Calculated properties

When TiSi2C3 in P3m1 (-1% uniaxial strain parallel to [0001]) is calculated with HSE06 hybrid DFT, the theoretical smallest direct gap is 2.094 eV.

We ran r2SCAN meta-GGA on Lu2PdAg in P4/mmm (+1% uniaxial strain along [110]) and found that its energy relative to the unstrained cell is 0.665 meV/atom and its uniaxial stress, positive in tension is 1.040 GPa.